Calculated properties

compound	space group	system	theory	remark	result
gaseous IrCp(CO)(thf)	-	name: carbonyl(cyclopentadienyl)(tetrahydrofuran)iridium	G0W0@ωB97X-D3(BJ)//ωB97X-D3(BJ)	not checked against measurements	electron binding energy of occupied level 1, numbered downward from the highest with degenerate levels taken together 6.0 eV; electron binding energy of occupied level 2, numbered downward from the highest with degenerate levels taken together 7.1 eV; electron binding energy of occupied level 3, numbered downward from the highest with degenerate levels taken together 8.0 eV; electron binding energy of occupied level 4, numbered downward from the highest with degenerate levels taken together 8.4 eV; electron binding energy of occupied level 5, numbered downward from the highest with degenerate levels taken together 9.4 eV; electron binding energy of occupied level 6, numbered downward from the highest with degenerate levels taken together 9.8 eV
the gas-phase protolysis SiH2Cl2 + CH3CH2OH → SiH2ClOCH2CH3 + HCl	-	-	transition-state theory with Eckart tunneling on ωB97M-V//ωB97X-D3(BJ)	this method missed its lab check on rates; part of the path wasn't followed, so the barrier may be higher	log₁₀ reaction probability per collision (100 °C, high-pressure limit) -10.0; log₁₀ reaction probability per collision (200 °C, high-pressure limit) -9.1; log₁₀ reaction probability per collision (300 °C, high-pressure limit) -8.5; log₁₀ reaction probability per collision (400 °C, high-pressure limit) -8.1
CdTe:In (F-43m, N_In = 9.0×10²⁰ cm⁻³, 6.25% of Cd sites)	-	non-SOC calculation, ordered array of charge-neutral dopants, undoped r2SCAN+rVV10 cell parameters	TASK on r²SCAN geometries	not checked against measurements; its carriers are neither clearly free nor bound	ΔEV on doping (host-core aligned) -0.020 eV; VBM spectral weight 99 %; In-projected weight of the valence-band edge 0.4 %; VB edge exchange splitting (minority spin minus majority spin) 0.022 eV
rutile MgF2	P4_2/mnm, tetragonal	Au in an interstitial position	r²SCAN with HSE06 band edges	a lower state may be missing; spin-orbit coupling matters here, and is left out; less sure for a partly filled d or f shell; an unsure finite-size correction; the host's gap may be too narrow; the guest may have taken a host atom's site	(2+/+) thermodynamic transition level above the valence band edge 2.86 eV; (2+/+) thermodynamic transition level below the conduction band edge 6.61 eV
P-decorated bcc Mo Σ11(113)[1-10] symmetric tilt GB	-	solute in place of Mo, solute density per area 3.04 nm⁻²	PBEsol + Landauer transport	the same calculation in r2SCAN missed its lab check on pure metals' clean boundaries; may not be converged	RA_doped − RA_clean 0.233 fΩ m²; specific resistance 1.05 fΩ m²; R̄ 56.9 %; Landauer conductance per unit cross-sectional area 0.5422 ×10¹⁵ S/m²
GaAs (F-43m) with Zr on 6.25% of the Ga sites (1.4×10²¹ cm⁻³)	-	periodic array of neutral dopants, at the undoped r2SCAN lattice, no spin-orbit coupling	TASK on r²SCAN geometries	not checked against measurements	ΔEV on doping (host-core aligned) -0.201 eV; VBM spectral weight 90 %; Zr-projected weight of the valence-band edge 5.1 %; VB edge exchange splitting (minority spin minus majority spin) 0.034 eV; doping-induced conduction band edge shift (aligned at the host cores) 0.136 eV; Bloch character retained by the conduction band edge 86 %
initially bare monoclinic HfO2(-111), after adding 10.7 HF per nm²	-	one impact of a neutral 25 eV Ar atom, incident along the normal, aimed at a point 0.1 Å from the highest Hf atom, on a line that passes 1.08 Å from F 1.5 Å above the top and 1.79 Å from F 0.9 Å above the top, slab at 0 K, at the moment of the greatest force on the projectile	r²SCAN molecular dynamics	the total energy wasn't well conserved; one trajectory, not a mean	kinetic energy carried by the projectile 2.05 eV
m-ZrO2	-	substitutional Nb on the Zr site paired with substitutional C on the O site, global-minimum configuration found for each charge state	HSE06 hybrid DFT	the supercell may bias an open shell's anisotropy; not checked against measurements	minimum eigenvalue of the elastic dipole tensor P(q = -2), electron chemical potential at the VBM (positive for a defect that expands the host) 0.5 eV; middle principal elastic dipole moment at charge -2, Fermi level at VBM (sign convention: positive expands the crystal) 2.5 eV; largest eigenvalue of the defect force-dipole tensor at charge -2, with the Fermi level at the valence band edge (positive when the defect expands the lattice) 10.8 eV
amorphous In-Ga-Zn oxide (In:Ga:Zn = 2:1:3)	-	Zn atom (bonded to 4 O; 2.87 Å from the defect) at an O vacancy holding two H (charge 0; as two H on metals; the missing O was bonded to 3 In and 1 Zn; nearest metals In at 2.0 Å, In at 2.1 Å, Zn at 2.5 Å, In at 2.6 Å and Zn at 3.2 Å)	r2SCAN meta-GGA	such values missed their lab check; a learned potential made the glass; the sign means little, as η is near 1	⁶⁷Zn quadrupole coupling constant (C_Q) 25.3 MHz; ηQ 0.90
the reaction Ti(N(CH3)2)3(Cp)* → Ti(CH3NCH2)(N(CH3)2)2(Cp)* + H* on Si-terminated C54-TiSi2(111) precovered with 3.3 N(CH3)2 per nm²	-	1.82 nm² cell	RPBE//rev-vdW-DF2	the surface itself rearranges; it binds differently on the clean surface	TS energy shift, covered minus clean surface, gas-referenced 0.37 eV
hydroxylated β-Ga2O3(010), with 5.8 terminal OH and 5.8 bridging OH per nm²	-	reaction OH* + N2H4 → NHNH2* + H2O (surface group's replacement), 1.37 nm² cell	rev-vdW-DF2//r²SCAN+rVV10	not checked against measurements; the barrier may be largely the molecule's release from another site; the path ends above the lowest product, and the step's own rise may be far lower	overall kinetic barrier for reaction and desorption (largest cumulative climb between any state and a later one) 2.01 eV
amorphous mixed oxide of indium, gallium and zinc in the atomic proportions 1:1:2	-	O atom (bonded to 1 Ga and 2 Zn; 3.66 Å from the defect) at interstitial H (charge -1; as a hydroxyl; nearest metals Zn at 2.5 Å, Ga at 2.5 Å, Zn at 2.6 Å, Ga at 2.7 Å and Zn at 2.8 Å)	r2SCAN meta-GGA	such values missed their lab check; a learned potential made the glass; metals trap two of the electrons, and in HSE06 such forms are almost never as stable as charge +1; includes a lasting rearrangement of the glass	C_Q (e²qQ/h) of ¹⁷O 4.71 MHz; ηQ 0.42
Ta2AlC	P6_3/mmc, hexagonal	substitutional Ni on the Ta site	PBEsol on r²SCAN geometries	not checked against measurements	defect formation energy of dissolved Ni, chemical potentials fixed by bulk Ni and bulk Ta 2.24 eV
pyridine adsorbed on GaN(0001), with three F for every four top Ga atoms	-	not dissociated, surface concentration 0.95E14 cm-2	r²SCAN+rVV10	the slab has an unscreened polarization field; a bond of the surface opens	total Bader charge summed over the adsorbate atoms, net of nuclear charge 0.23 e; vacuum level shift upon adsorption -1.34 eV
Ti2CN	I4_1/amd, tetragonal	vacancy-mediated Os diffusion, atomically ordered alloy, impurity substituting for titanium and paired with a vacant titanium site	r2SCAN meta-GGA	-	Bader charge of Os in the lowest-energy configuration 1.01 e; μ(Os) in the lowest-energy state 0 Bohr magnetons; defect-induced volume change upon relaxation, lowest-energy state -2.0 Å^3; shortest Os–C interatomic distance in the most stable configuration 1.99 Å; shortest Os–N interatomic distance in the most stable configuration 2.15 Å
a shorted capacitor of wurtzite Al0.86Sc0.14N (0001) between N-ended MoN(0001) electrodes	-	8 cation planes thick, ordered alloy with zigzag chains of the rarer cation, NiAs-type MoN strained to fit the film, abrupt single-domain model	TASK on r²SCAN+rVV10 geometries	the same calculation in HSE06 missed its lab check; an electrode reconstructed; sensitive to spin	electron Schottky barrier height with polarization pointing away from the interface 3.26 eV; Schottky barrier for electrons ΦBn (P toward the contact) 4.08 eV; hole barrier height for polarization directed away from the interface 1.31 eV; hole barrier height for polarization directed toward the interface 0.48 eV
Ta	Im-3m	interstitial He at the 1/2⟨111⟩ edge dislocation, Burgers vector 1/2⟨111⟩, line along ⟨112⟩, glide plane (110), one defect per 8.0 Å of line	DFT (PBEsol)	the same calculation in r2SCAN missed its lab check	defect–dislocation binding energy, positive for attraction 0.65 eV
reaction Ir(EtCp)(cod)* → Ir(cyclo[CCH2CH2CHCHCH2CH2CH])(EtCp)* + H* on Ir(211) precovered with 1.1 (EtCp) per nm²	-	1.82 nm² cell, cod: 1,5-cyclooctadiene	r²SCAN+rVV10//rev-vdW-DF2	the same calculation in rev-vdW-DF2 missed its lab check on clean surfaces' barriers; the layer rearranges into a higher form than its reference, and a lower one may exist; an adsorbate's ring lies on the surface, and has nearly left its metal; the barrier may be far too high, as the path may not begin at the reactant's lowest pose; the search may have missed a lower arrangement of the layer	barrier height from the adsorbed reactant to the transition state 0.76 eV
RuAl	Pm-3m, cubic	vacancy-mediated vanadium diffusion, from substitutional V on the Ru sublattice plus an Ru vacancy, the most stable pair having V on an Al site	RPBE on r²SCAN geometries	not checked against measurements; an upper bound; activation energies built on it missed their lab check	migration barrier in all three dimensions 2.02 eV; highest saddle-point energy for solute jumps, relative to the most stable solute–vacancy pair 1.75 eV
C	Fd-3m	interstitial C next to interstitial C, charge -1, C1 symmetry, local vibrational mode: the 5th highest of 9 found about its light atoms	r2SCAN meta-GGA	-	wave number within the harmonic approximation 1514 1/cm; harmonic frequency with both ¹²C atoms of the defect replaced by ¹³C 1506 1/cm
α-cristobalite SiO2(101) surface with 4.9 single silanol groups per nm²	-	band of the C-H stretch of CH bonded to two C and Hf (8 modes per cell) at the reacting site after the step O-H* + Hf(MeCp)2Me(OMe) → O-Hf(MeCp)2Me* + MeOH, lateral cell size 1.6 nm²	DFT (PBEsol)	not checked against measurements; the product may have lower forms; rough, from few k-points	IR intensity per cell summed over both in-plane directions 39 km/mol
W_Ti substitutional defect at the coherent heterointerface of C54 TiSi2(001) and α-quartz SiO2(0001) (O-terminated)	-	0.59 nm² per solute atom, 1:1 coincidence of surface unit cells, 0.1° in-plane rotation, strain in SiO2 of -2.9% and -3.4%, a-axis shortest and c-axis longest	RPBE	the same calculation in r2SCAN missed its lab check; an idealized interface, with no sites tried inside the SiO2; the conductor would break within itself first; the fracture surfaces are metastable; the bare oxygen-rich face may have a lower form	Rice-Wang change in cleavage work per impurity atom (negative when embrittling), impurity left on the TiSi2 side of the cleaved interface -0.24 eV
cleavage of the Si–O bond by H3PO4 in water for the Si(OH)F2-OSiH3 cluster model of SiO2	-	+1 explicit H2O, [etchant] = 1 M, associative route	ωB97M-V/C-PCM//B3LYP-D4	this method missed its lab check; in ωB97M-V/SMD it lies below a neighboring minimum, so is no barrier from that side	ΔG‡(TS1) vs. separated reactants (Si–O formation, 25 °C) 24.9 kJ/mol; free energy of the hydrogen-transfer transition state TS2 with respect to the isolated reactants at 25 °C 53.7 kJ/mol
Sn in place of one Si atom in the top plane of the Si/Ti-terminated Ti5Si3(0001) surface	-	-	rev-vdW-DF2	-	z(Sn) − z(top atoms of clean surface) 0.60 Å; displacement Δr of Sn from its nominal lattice site 0.60 Å; r(Sn–nearest Ti) 2.75 Å; atoms-in-molecules (AIM) charge of tin -1.02 e; largest atomic displacement in the host lattice 0.25 Å
alpha-Al2O3	-	missing O atom paired with substitutional Y on the Al site, M_tot = 0 μ_B at q = 0, M_tot = 1 μ_B at q = -1	HISS + one-dimensional multiphonon theory with HSE06 coupling	such values missed their lab check badly, and real capture can be far faster	direct NMP electron capture cross section, 300 K, charge state 0 9e-17 cm²
Hf(cyclo[CCHCHCHCH])CpCl2 adsorbed on Hf/N-terminated HfN(100)	-	-	optB88-vdW//rev-vdW-DF2	the same calculation in rev-vdW-DF2 missed its lab check	ΔE_form (ref. Hf(s), CH4(g), HCl(g), H2(g)) 3.09 eV
Ti_i in amorphous Al3O3N	-	total cell charge 0, mean over cells of the lowest-energy site	r2SCAN meta-GGA	a learned potential made the glass	electrons lost by Ti according to Bader charge analysis 1.29 e; total magnetisation 2 Bohr magnetons
the gas-phase insertion Ti(CH3)Cl3 + SiF2 → Ti(SiClF2)(CH3)Cl2	-	-	transition-state theory with Eckart tunneling on CCSD(T)//ωB97X-D3(BJ)	the same calculation in ωB97M-V missed its lab check on rates; overstated, as the saddle lies below the reactants; may be far slower at low pressure; its basis overbinds saddles with such heavy atoms, so the barrier is probably too low	log10 of the bimolecular rate constant in cm³/(molecule·s) at 100 °C (high-pressure limit) -15.1; log10 of the bimolecular rate constant in cm³/(molecule·s) at 200 °C (high-pressure limit) -15.0; log10 of the bimolecular rate constant in cm³/(molecule·s) at 300 °C (high-pressure limit) -15.0; log10 of the bimolecular rate constant in cm³/(molecule·s) at 400 °C (high-pressure limit) -14.9
wurtzite AlN	-	substitutional Hf on the Al site paired with substitutional Be on the Al site, charge 0, atom: Be with 4 N at 1.79 to 1.91 Å, part of the defect	HSE06 ΔSCF on r²SCAN geometries	such values missed their lab check, which had only other elements	Be 1s core-level binding energy shift relative to substitutional Be on the Al site in charge state -1 0.63 eV
ZrC	Fm-3m, cubic	Co in an interstitial position	r2SCAN meta-GGA	not checked against measurements	heat of solution of Co from bulk cobalt 5.06 eV
zinc-blende SiGe	-	missing Si atom paired with substitutional P on the Si site, chemically ordered alloy, total spin moment of 0 μ_B in the +1 charge state and 1 μ_B in the 0 charge state	HISS	the same atoms are lower as another defect; the spin is unsure; this method missed its lab check	(+/0) thermodynamic transition level above the valence band edge 0.18 eV; (+/0) thermodynamic transition level below the conduction band edge 1.17 eV
4H-SiC(000-1) with a monolayer of H (one on each outermost C atom)	-	etch step (*Si)CH3 + H(g) → *Si• + CH4(g) (H• breaking the last C-Si back bond, from the C side; once the site has reacted with 2 H2), periodic slab with a lateral area of 0.98 nm²	RPBE//r²SCAN+rVV10	not checked against measurements; may include the relief of strain in an etched pit; on the hexagonally stacked one of this polytype's two terraces	ΔE (separated reactants → separated products) -3.12 eV; adsorbed product complex energy with respect to the isolated reactants -3.00 eV; E_des of the gaseous product -0.12 eV